Calculated properties

According to PET-OMAD-S (machine-learned potential), rhombohedral ordered Sn₀.₁₈₇₅Si₀.₃₁₂₅Ge₀.₅ (R3m) has a ΔH_f of 0.07 eV atom⁻¹.

At the r2SCAN+rVV10 level, Rb2MnGeS4 (I-42m) shows a net magnetic moment μ of 0.00 μB per atom.

At the GGA-PBEsol level, rhombohedral CsYIn₂Cl₆ (R3) shows an elastic stiffness coefficient c33 of 12.85 GPa, an elastic stiffness coefficient c44 of 4.76 GPa, a ν (Hill average) of 0.431, an aggregate compressional wave velocity V_P of 2.287 km s⁻¹, a polycrystalline shear wave velocity of 0.797 km s⁻¹ and a θ_D from elastic constants of 82.55 K.

According to HSE06, rhombohedral ordered Hg₀.₂₅Cd₀.₇₅S₀.₅Se₀.₅ (R3m) has a calculated minimum direct band gap of 0.965 eV.

According to GGA-PBEsol, cubic Y₃InN (Pm-3m) (+2.25% biaxial strain in the (001) plane, other dimensions held) (remark: without LO-TO splitting) has a maximum zone-center phonon frequency (no LO-TO splitting) of 414 cm^-1.

At the PET-OMAD-S (machine-learned potential) level, Sc4SnC2Sb (P-6m2) shows a wavenumber of the lowest-lying optical phonon at the Brillouin zone centre (negative if imaginary) of 54.41 cm^-1.

According to HSE06, monoclinic Zr₆In₃C₂As (Cm) has a ΔH_f of -0.76 eV atom⁻¹.

At the LDA level, tetragonal Sc₆CoRu₃Ni₂ (I4mm) shows a near-Fermi-level density of states (DOS, window half-width ≈ 0.4 eV) of 0.487 states/eV per atom.

According to LDA, MoW3N4 (Amm2) (remark: doubtful: it includes the strain energy of another functional's geometry) has a ΔH_f of -0.59 eV atom⁻¹.

At the MACE-MPA-0 (machine-learned potential) level, In4AuSb2As3 (Imm2) shows a bulk modulus B_0 of 48 GPa.

At the GW (G0W0@r2SCAN) level, orthorhombic Na₃HF₂ (Immm) (+1.6% uniaxial strain along [001], other dimensions held) shows a calculated bandgap of 8.29 eV.

According to GGA-PBEsol, tetragonal Pd₁₀CoNi (I4/mmm) (remark: without LO-TO splitting) has a maximum zone-center phonon frequency (no LO-TO splitting) of 245 cm^-1.